Simulation summary

At the r2SCAN meta-GGA level, KCuHfTe3 [Cmcm] shows a volume of 29.5 Å³/atom.
According to r2SCAN+rVV10, In₂MgSe₄ [P4̄2m] has a net moment of 0.00 μB/atom.
At the r2SCAN with independent particles and HSE06's gap, at 1064 nm level, Cu₂Lu₃Li₇As₆ [P31m] (gap: HSE06, wavelength: 1064, thickness: 500) shows a refractive index at 1064 nm of 3.76 and a birefringence at 1064 nm of 0.108.
At the r2SCAN+rVV10 level, Mn₂LiNaO₄ [C2/m] shows a volume of 9.9 Å³/atom.